First-principles data

- amorphous Ta2O5 with 4.7 OH/nm², reaction O-H* + O-Hf(NMe2)3* → (O)2Hf(NMe2)2* + HNMe2 (later ligand exchange; following O-H* + Hf(NMe2)4 → O-Hf(NMe2)3* + HNMe2; the grafted Hf is bonded to one O and one OH of the surface), 1.27 nm² cell: transition-state theory on ωB97M-V//r2SCAN+rVV10 (remark: r2SCAN+rVV10 missed its lab check on barriers; one patch of a glass that a learned potential made; the products lie above the transition state) log10 of the rate coefficient in s⁻¹ for crossing the barrier from the path's starting point at 100 °C 2.2, log10 of the rate coefficient in s⁻¹ for crossing the barrier from the path's starting point at 200 °C 4.4, log10 of the rate coefficient in s⁻¹ for crossing the barrier from the path's starting point at 300 °C 5.9, log10 of the rate coefficient in s⁻¹ for crossing the barrier from the path's starting point at 400 °C 6.9
- alpha-quartz silica [P3221], B-C pair (B_Si–C_O), charge +1, C1 symmetry, atom: the defect's B, with 2 O and 1 C as neighbours: r2SCAN largest eigenvalue of the on-site force-constant matrix (all other atoms held fixed) 59.7 eV/Å², middle eigenvalue of the on-site force-constant matrix with all other atoms held fixed 43.2 eV/Å², self-force constant along the softest principal axis with the rest of the lattice frozen 15.1 eV/Å²